1. Cr(CO)6 adsorbed on Si(100)-(2×1), with one H on each dimer atom, coverage 0.85 per nm², intact: HSE06-D3//r²SCAN+rVV10 (remark: not checked against measurements) adsorption energy E_ads (negative = exothermic) -0.52 eV
2. AlMe3 adsorbed on amorphous SiO2 with 4.1 Si-CH3 per nm², associative (non-dissociative) adsorption at 0.69 nm⁻²: ωB97M-V//r²SCAN+rVV10 (remark: not checked against measurements; one small patch, and a learned potential made the glass; counts from the monomer, though the vapour can be largely dimers; at best metastable, as a reacted form is lower in r2SCAN+rVV10) adsorption energy E_ads (negative = exothermic) -0.85 eV